First-principles data

Formula; Space group; Case; Functional; Remark; Result
Mg2CdHgTe4(11-20) surface; P3m1; slab thickness = 4.6 Å; r2SCAN+D3(BJ)+SOC; doubtful: it includes the strain energy of another functional's geometry; surface energy 0.33 J/m2
In5GaS8; I-4; neutral H interstitial, 28-atom cell; LDA; -; density of states within about 0.4 eV of the Fermi level 0.227 states/eV per atom
Mg2AlGa3O8; R-3m; -; RPA@r2SCAN; -; formation energy -2.66 eV/atom
Y6AsSb5; C2/m; -; HSE06; -; computed band gap 0.00 eV